Relaxed structures from a DFT study of B on Al's site next to a vacancy of N in AlN (P63mc)

They can include metastable forms, forms that only their symmetry keeps from distorting, and reference structures, such as a clean host or a free molecule. Many lattices were held, and may come from another functional. Learned potentials proposed many of the starting structures, and made any amorphous part.

A supercell with the defect (35 Al, 1 B and 35 N atoms, charge -1), relaxed in r2SCAN:
71
Lattice="-7.7678 -2.6908 -4.9789 7.7678 2.6908 -4.9789 4.6607 -8.0725 4.9789" pbc="T T T"
N -1.523 -0.882 -8.016
N 1.584 -0.901 -8.05
Al 0.043 -1.785 -7.42
Al -3.092 -1.725 -7.418
N -1.564 -4.459 -5.634
N 1.538 -4.53 -5.585
N 4.661 -4.5 -5.594
N -3.08 -1.801 -5.538
N 0.085 -1.76 -5.529
N 4.652 0.805 -5.42
Al 3.091 -3.542 -5.096
Al 1.552 -6.302 -4.972
Al 4.65 -6.284 -4.985
Al 0.011 -3.57 -5.003
Al -3.097 -3.598 -4.949
Al -1.504 -0.905 -4.944
Al 1.838 -0.826 -4.93
Al 6.241 1.744 -4.932
B 4.071 -0.344 -4.57
N 3.11 -3.534 -3.155
N 4.632 -0.774 -3.197
N -1.561 -6.281 -3.119
N 1.558 -6.272 -3.072
N 4.652 -6.264 -3.092
N -0.011 -3.59 -3.108
N 6.21 -3.576 -3.087
N 7.791 -0.876 -3.086
N 7.783 -6.297 -3.044
N -3.129 -3.629 -3.042
N -1.587 -0.931 -3.029
N 1.524 -0.889 -3.025
Al 6.2 -1.743 -2.599
Al -3.1 -7.186 -2.512
Al 3.113 -7.161 -2.472
Al 6.205 -7.173 -2.493
Al -0.015 -7.147 -2.471
Al 1.552 -4.459 -2.52
Al 4.652 -4.461 -2.526
Al 7.76 -4.489 -2.488
Al -0.007 -1.81 -2.482
Al 9.316 -1.81 -2.502
Al 3.107 -1.748 -2.528
Al -4.667 -4.57 -2.42
Al -1.553 -4.499 -2.428
Al -3.127 -1.865 -2.399
N -1.547 -9.867 -0.561
N 0.01 -7.209 -0.574
N 3.1 -7.181 -0.573
N 6.171 -7.133 -0.621
N -1.428 -4.567 -0.619
N 1.588 -4.48 -0.621
N 4.665 -4.479 -0.625
N 7.771 -4.504 -0.587
N 10.867 -4.527 -0.578
N 0.018 -1.805 -0.577
N 3.134 -1.787 -0.618
Al 0.019 -8.98 0.031
Al -1.552 -6.261 -0.019
Al 1.545 -6.272 -0.01
Al 4.646 -6.272 -0.006
Al 7.714 -6.299 0.034
Al -0.009 -3.613 -0.021
Al 3.119 -3.585 -0.033
Al 6.216 -3.569 -0.037
Al 1.573 -0.912 0.001
N 1.547 -6.292 1.894
N 4.652 -6.296 1.902
N 7.756 -6.25 1.941
N 3.109 -3.639 1.85
Al 3.094 -7.197 2.499
Al 6.208 -7.175 2.52

A supercell with the defect (35 Al, 1 B and 35 N atoms, charge -1), relaxed in HSE06:
71
Lattice="-7.7678 -2.6908 -4.9789 7.7678 2.6908 -4.9789 4.6607 -8.0725 4.9789" pbc="T T T"
N -1.523 -0.882 -8.015
N 1.585 -0.901 -8.05
Al 0.045 -1.785 -7.419
Al -3.093 -1.724 -7.418
N -1.564 -4.458 -5.635
N 1.538 -4.531 -5.585
N 4.66 -4.5 -5.594
N -3.08 -1.801 -5.538
N 0.087 -1.758 -5.528
N 4.65 0.802 -5.414
Al 3.091 -3.542 -5.097
Al 1.552 -6.302 -4.973
Al 4.65 -6.284 -4.985
Al 0.012 -3.569 -5.004
Al -3.097 -3.598 -4.948
Al -1.504 -0.906 -4.944
Al 1.839 -0.822 -4.927
Al 6.24 1.743 -4.93
B 4.076 -0.342 -4.568
N 3.109 -3.533 -3.155
N 4.631 -0.773 -3.201
N -1.561 -6.282 -3.12
N 1.558 -6.272 -3.072
N 4.652 -6.265 -3.092
N -0.011 -3.59 -3.108
N 6.209 -3.575 -3.087
N 7.791 -0.876 -3.086
N 7.783 -6.297 -3.043
N -3.13 -3.629 -3.041
N -1.588 -0.932 -3.028
N 1.524 -0.89 -3.023
Al 6.2 -1.742 -2.6
Al -3.1 -7.187 -2.513
Al 3.113 -7.161 -2.471
Al 6.205 -7.173 -2.493
Al -0.015 -7.147 -2.471
Al 1.552 -4.459 -2.521
Al 4.652 -4.46 -2.527
Al 7.76 -4.488 -2.489
Al -0.007 -1.811 -2.482
Al 9.316 -1.81 -2.503
Al 3.108 -1.748 -2.527
Al -4.667 -4.571 -2.421
Al -1.553 -4.5 -2.428
Al -3.128 -1.866 -2.398
N -1.546 -9.867 -0.561
N 0.01 -7.21 -0.574
N 3.1 -7.182 -0.572
N 6.172 -7.133 -0.621
N -1.428 -4.568 -0.619
N 1.589 -4.481 -0.622
N 4.665 -4.479 -0.626
N 7.771 -4.503 -0.588
N 10.867 -4.528 -0.577
N 0.017 -1.806 -0.577
N 3.135 -1.787 -0.618
Al 0.019 -8.981 0.031
Al -1.552 -6.261 -0.02
Al 1.544 -6.272 -0.01
Al 4.645 -6.272 -0.007
Al 7.712 -6.295 0.034
Al -0.008 -3.615 -0.022
Al 3.12 -3.586 -0.034
Al 6.216 -3.568 -0.039
Al 1.573 -0.913 0
N 3.109 -3.639 1.849
N 1.547 -6.292 1.894
N 4.652 -6.297 1.902
N 7.755 -6.249 1.941
Al 3.093 -7.198 2.499
Al 6.209 -7.175 2.52

A supercell with the defect (35 Al, 1 B and 35 N atoms, charge -1), relaxed in PBEsol:
71
Lattice="-7.7678 -2.6908 -4.9789 7.7678 2.6908 -4.9789 4.6607 -8.0725 4.9789" pbc="T T T"
N -1.521 -0.885 -8.016
N 1.589 -0.901 -8.049
Al 0.047 -1.785 -7.419
Al -3.092 -1.729 -7.42
N -1.563 -4.458 -5.638
N 1.54 -4.528 -5.582
N 4.658 -4.499 -5.593
N -3.077 -1.802 -5.539
N 0.096 -1.756 -5.525
N 4.654 0.789 -5.42
Al 3.093 -3.528 -5.1
Al 1.553 -6.302 -4.972
Al 4.648 -6.285 -4.986
Al 0.011 -3.57 -5.005
Al -3.096 -3.599 -4.947
Al -1.502 -0.907 -4.944
Al 1.84 -0.83 -4.931
Al 6.24 1.741 -4.934
B 4.083 -0.361 -4.58
N 3.108 -3.531 -3.158
N 4.634 -0.778 -3.208
N -1.562 -6.278 -3.119
N 1.558 -6.272 -3.071
N 4.651 -6.265 -3.092
N -0.017 -3.592 -3.107
N 6.209 -3.576 -3.085
N 7.792 -0.875 -3.086
N 7.784 -6.296 -3.044
N -3.132 -3.629 -3.042
N -1.589 -0.932 -3.029
N 1.523 -0.89 -3.025
Al 6.198 -1.742 -2.602
Al -3.101 -7.185 -2.513
Al 3.113 -7.162 -2.471
Al 6.205 -7.173 -2.495
Al -0.016 -7.145 -2.472
Al 1.552 -4.457 -2.524
Al 4.649 -4.461 -2.528
Al 7.76 -4.489 -2.487
Al -0.008 -1.811 -2.482
Al 9.317 -1.808 -2.501
Al 3.109 -1.746 -2.53
Al -4.665 -4.569 -2.409
Al -1.559 -4.498 -2.425
Al -3.129 -1.866 -2.398
N -1.545 -9.866 -0.56
N 0.006 -7.206 -0.574
N 3.098 -7.183 -0.571
N 6.171 -7.137 -0.622
N -1.457 -4.552 -0.605
N 1.582 -4.479 -0.623
N 4.664 -4.479 -0.626
N 7.773 -4.507 -0.585
N 10.866 -4.531 -0.578
N 0.02 -1.806 -0.577
N 3.136 -1.786 -0.621
Al 0.021 -8.98 0.03
Al -1.557 -6.26 -0.018
Al 1.543 -6.27 -0.01
Al 4.645 -6.272 -0.006
Al 7.716 -6.304 0.034
Al -0.013 -3.612 -0.02
Al 3.118 -3.584 -0.035
Al 6.217 -3.568 -0.04
Al 1.576 -0.913 0
N 3.108 -3.638 1.849
N 1.546 -6.291 1.895
N 4.652 -6.297 1.902
N 7.758 -6.25 1.942
Al 3.093 -7.197 2.497
Al 6.21 -7.175 2.519

A supercell with the defect (35 Al, 1 B and 35 N atoms, charge -1), relaxed in RPBE:
71
Lattice="-7.7678 -2.6908 -4.9789 7.7678 2.6908 -4.9789 4.6607 -8.0725 4.9789" pbc="T T T"
N -1.52 -0.885 -8.016
N 1.59 -0.902 -8.047
Al 0.047 -1.786 -7.418
Al -3.091 -1.73 -7.421
N -1.564 -4.458 -5.636
N 1.539 -4.528 -5.582
N 4.656 -4.495 -5.592
N -3.077 -1.803 -5.538
N 0.097 -1.757 -5.524
N 4.657 0.791 -5.422
Al 3.09 -3.517 -5.106
Al 1.554 -6.301 -4.972
Al 4.648 -6.282 -4.987
Al 0.01 -3.571 -5.004
Al -3.098 -3.6 -4.944
Al -1.5 -0.908 -4.944
Al 1.852 -0.841 -4.94
Al 6.241 1.743 -4.934
B 4.086 -0.37 -4.585
N 3.108 -3.529 -3.162
N 4.638 -0.782 -3.205
N -1.562 -6.278 -3.118
N 1.559 -6.272 -3.071
N 4.652 -6.265 -3.092
N -0.019 -3.593 -3.105
N 6.209 -3.576 -3.085
N 7.791 -0.875 -3.086
N 7.785 -6.296 -3.044
N -3.136 -3.631 -3.037
N -1.589 -0.933 -3.029
N 1.525 -0.892 -3.03
Al 6.199 -1.743 -2.6
Al -3.101 -7.185 -2.513
Al 3.114 -7.162 -2.471
Al 6.206 -7.173 -2.495
Al -0.015 -7.145 -2.473
Al 1.552 -4.456 -2.526
Al 4.648 -4.46 -2.53
Al 7.76 -4.489 -2.488
Al -0.007 -1.811 -2.484
Al 9.316 -1.807 -2.5
Al 3.111 -1.746 -2.531
Al -4.667 -4.572 -2.395
Al -1.562 -4.498 -2.422
Al -3.128 -1.866 -2.399
N -1.546 -9.866 -0.561
N 0.005 -7.203 -0.574
N 3.099 -7.183 -0.571
N 6.175 -7.142 -0.62
N -1.475 -4.543 -0.599
N 1.58 -4.478 -0.623
N 4.663 -4.48 -0.626
N 7.773 -4.506 -0.585
N 10.867 -4.53 -0.578
N 0.02 -1.806 -0.577
N 3.136 -1.787 -0.621
Al 0.02 -8.979 0.029
Al -1.559 -6.256 -0.019
Al 1.543 -6.27 -0.011
Al 4.648 -6.274 -0.007
Al 7.719 -6.303 0.033
Al -0.018 -3.613 -0.022
Al 3.116 -3.583 -0.034
Al 6.216 -3.568 -0.04
Al 1.576 -0.913 0.001
N 1.547 -6.291 1.894
N 4.653 -6.297 1.902
N 7.759 -6.25 1.941
N 3.108 -3.637 1.85
Al 3.093 -7.197 2.496
Al 6.21 -7.177 2.516
